Simulation summary

| Compound | Case | Functional | Remark | Result |
|---|---|---|---|---|
| bare TiSi2 (C54) (001) | full inhibitor layer of acetic acid (bound by AcOH → C2H3O2* + H*), surface cell area 1.57 nm², 3.2 molecules nm⁻² | rev-vdW-DF2//r2SCAN+rVV10 | r2SCAN+rVV10 missed its lab check on layers' densities and losses; the slab has a lower form | mean reaction energy per molecule -2.21 eV; reaction energy of putting back the most weakly held molecule -2.20 eV |
| clean α-Al2O3(0001) surface | surface Al atom (bonded to 3 O, and to O of the adsorbate; 0.5 Å above the adsorbate-free surface's top heavy atom) beside intact adsorbed CF3COOH, θ = 0.73 nm⁻² | r2SCAN ΔSCF on r2SCAN+rVV10 geometries | its lab check passed, but had no case like this; its calibration, in a metal, may not carry over; at best metastable, as a reacted form is lower; a bond of the surface opens | core-level Al 2p3/2 binding energy (from the vacuum level of the adsorbate-free surface, calibrated to one measured line) 78.69 eV |
| non-crystalline Si3N4 with 4.3 surface NH2 and 4.3 surface NH per square nanometer | reaction [CHO2]* + MoO2Cl2 → Cl* + [CHO2]MoO2Cl at a full inhibitor layer of HCOOH (bound by HCOOH + NH2* → CHO2* + NH3; 4.3 per nm²), less one molecule per cell,, A = 1.16 nm² per cell | optB88-vdW//r2SCAN+rVV10 | not checked against measurements; an unconfirmed saddle; its edge-sharing tetrahedra may be unusually reactive; one patch of a glass that a learned potential made; the slab has a lower form | transition-state energy (relative to the separated reactants) 0.55 eV; activation barrier (from the adsorbed state) 1.64 eV |
| perovskite LaAlO3 | (111) film at +2% biaxial strain, space group R-3c | DD-PBE0 on r2SCAN+rVV10 geometries | not checked against measurements | calculated band gap 5.78 eV |
| OH-terminated amorphous InGaZnO4 (6.9 OH nm⁻²) | C atom (in C2H6GaO; bonded to 2 H, C and Ga) of the adsorbed product of the step O-GaEt2* + H2O → O-GaEt(OH)* + C2H6 (earlier: GaEt3 binds at O-H and loses Et as C2H6), θ = 0.86 nm⁻² | r2SCAN+rVV10 | one small patch, and a learned potential made the glass; the surface is metastable, as it has a lower form; the product may have lower forms | bond length C-H 1.09 Å; bond length C-C 1.53 Å; bond length C-Ga 1.94 Å; height above the adsorbate-free surface's top heavy atom 2.6 Å |
| α-quartz SiO2(0001) with a geminal silanol density of 9.7 nm⁻² | C atom (in C12H33HfN4; bonded to 3 H and N; 1.6 Å above the adsorbate-free surface's top heavy atom; one of 2 alike) of reacted Hf(NEtMe)4 (turned into C12H33HfN4 (with H from the slab, on O)), θ = 0.70 nm⁻² | HSE06 ΔSCF on r2SCAN+rVV10 geometries | its lab check passed, but had no case like this; other products may be lower | core-level C 1s binding energy (from the vacuum level of the adsorbate-free surface, calibrated to one measured line) 290.17 eV |
| gas-phase dissociative ionization e⁻ + Fe(CO)4(NCMe) → Fe(CO)4⁺ + MeCN + 2 e⁻ | NCMe: acetonitrile | B2GP-PLYP-D3(BJ)//ωB97X-D3(BJ) | not checked against measurements; the double hybrid and the other functionals disagree; a ground state's spin is unsure | thermochemical threshold energy at 0 K 9.96 eV |
| gallium zinc oxide (amorphous, 1 Ga per 1 Zn) | Ga atom (neighbours O at 1.82, 1.83, 1.88 and 1.91 Å; nearest metal Zn at 3.03 Å; 4.11 Å from the defect) at an O vacancy holding one H (charge 0; as H on metal; the missing O was bonded to 1 Ga and 3 Zn; nearest metals Zn at 2.0 Å, Zn at 2.0 Å, Ga at 2.0 Å, Zn at 2.1 Å and Zn at 3.6 Å) | LAK on r2SCAN geometries | not checked against measurements; a learned potential made the glass; the isotropic part lacks core polarization; this form is never the stable one in HSE06 | isotropic ⁶⁹Ga hyperfine coupling 66.0 MHz; principal ⁶⁹Ga hyperfine value (smallest in size) 61.2 MHz; principal ⁶⁹Ga hyperfine value (middle in size) 61.8 MHz; principal ⁶⁹Ga hyperfine value (largest in size) 75.0 MHz |